Computed values

As measured, bulk ZnS0.5Te0.5 (alloy) has a band gap of 2.36 eV. We ran GGA-PBEsol on ordered ZnS0.5Te0.5(11-20) surface (P3m1) (4.0 Å slab) and found that its calculated band gap is 2.93 eV. When a neutral Sc vacancy (site 2 of 2) in Sc2GaAlS6 (R3) (30-atom cell) is calculated with r²SCAN (remark: doubtful: the moment doesn't fit the electron count, so bands are partly filled on this k-mesh), the total magnetic moment per cell is 2.416 μB and the maximum site-projected spin moment is 0.257 μB. When a cadmium atom occupying a gallium lattice site (Cd_Ga) (site 4 of 4) in ordered GaTe0.75Se0.25 (P3m1) (on 1 of 16 sublattice sites) is calculated with PBE+D3(BJ) (remark: doubtful), the total magnetic moment per cell is 0.178 μB and the maximum site-projected spin moment is 0.022 μB. When FeCo2Ni4(11-20) surface (R-3m) (4.9 Å slab) is calculated with GGA-PBEsol, the mean nearest-neighbor separation is 2.366 Å, the distance between the top and bottom atomic planes of the slab is 3.700 Å and the smallest interatomic separation is 2.350 Å. When TaWMoP3 (P3m1) is calculated with PET-OMat-S (machine-learned potential), the E_form is -0.66 eV atom⁻¹. When the (010) surface of TiW (Cmmm) (9.1 Å film) is calculated with EAM (force field), the E_surf is 1.93 J m⁻². We ran PBE0@PBE on Sn substituting for Mg in Mg2ZnO3 (P-3m1) (under +1.2% of biaxial strain in the (0001) plane ({111} on the underlying cubic axes), 1 in 8) and found that its calculated energy gap between occupied and unoccupied states is 2.488 eV. We ran r²SCAN on a sheet of Pb4TeSe3 (remark: doubtful) and found that its valence band maximum below the vacuum level is 4.46 eV. When Ni8TiGeSi6 (R3) is calculated with SevenNet-0 (machine-learned potential), the elastic Debye temperature θD is 282.8 K. When Ru3Ni (Cmc21) is calculated with GGA-PBE, the min. optical phonon freq. at Γ (imag. as negative) is 130.3 cm-1. When Sn2GeSeTe2 (P3m1) is calculated with HSEsol, the calculated band gap is 0.58 eV. When ZnSiN2 (R3m) is calculated with PBE+D3(BJ), the unit-cell parameter a is 3.057 Å, the cell parameter along the c axis is 15.55 Å, the volumetric mass density is 4.809 g/cm³, the mean nearest-neighbor separation is 1.779 Å and the mean Zn–neighbor distance (4 nearest neighbors) is 1.977 Å. We ran MACE-MPA-0 (machine-learned potential) on In3AlGaN2As3 (Cm) and found that its atomic volume is 20.6 Å³/atom. We ran GGA-PBEsol on the (001) face of strontianite (SrCO3) (Pnma) (4.2 Å slab) and found that its E_surf is 0.58 J m⁻². When the (100) surface of D022-TiGa3 (I4/mmm) (7.5 Å film) is calculated with RPBE, the D(E) averaged from about 0.2 eV below to about 0.2 eV above EF is 0.722 states/eV per atom. When an atomically thin sheet of PbO (P4/nmm) (3-layer-thick film) is calculated with rVV10, the E_vac − E_CBM is 2.83 eV.